TaF$_5$ adsorbed on the clean anatase TiO$_2$(101) surface, coverage 0.86 per nm², intact
functional: r2SCAN+rVV10
surface distortion energy: 1.42 eV
adsorbate contribution to the deformation energy: 1.54 eV
interaction energy of the deformed adsorbate and surface: -5.24 eV
nonlocal dispersion component of E$_{ads}$: -0.39 eV
zero-point vibrational energy difference upon adsorption: 0.02 eV
harmonic wavenumber of the highest-frequency adsorbate mode: 742 cm^-1

ClF$_3$/AlN(0001) with NH$_2$ and NH$_3$ on the top-layer Al atoms in a 3:1 ratio, coverage 1.00 per nm², intact
functional: r2SCAN+rVV10
remark: the slab has an unscreened polarization field; at best metastable, as a reacted form is lower in r2SCAN+rVV10
surface distortion energy: 0.39 eV
adsorbate contribution to the deformation energy: 0.25 eV
interaction energy of the deformed adsorbate and surface: -1.62 eV
nonlocal dispersion component of E$_{ads}$: -0.21 eV
zero-point vibrational energy difference upon adsorption: 0.01 eV
harmonic wavenumber of the highest-frequency adsorbate mode: 582 cm^-1

Zr(NEtMe)4 adsorbed on bare C54-TiSi2(001), coverage 0.64 per nm², intact
functional: r2SCAN+rVV10
remark: the thin slab distorts; the surface is metastable, as it has a lower form; a bond of the surface opens
surface distortion energy: 0.88 eV
adsorbate contribution to the deformation energy: 2.63 eV
interaction energy of the deformed adsorbate and surface: -6.94 eV
nonlocal dispersion component of E$_{ads}$: -1.21 eV

Mo(NtBu)2(NMe2)2 adsorbed on W(110), with half a layer of O in threefold hollows (2×1), coverage 0.59 per nm², intact
functional: r2SCAN+rVV10
surface distortion energy: 0.62 eV
adsorbate contribution to the deformation energy: 1.72 eV
interaction energy of the deformed adsorbate and surface: -4.64 eV
nonlocal dispersion component of E$_{ads}$: -1.44 eV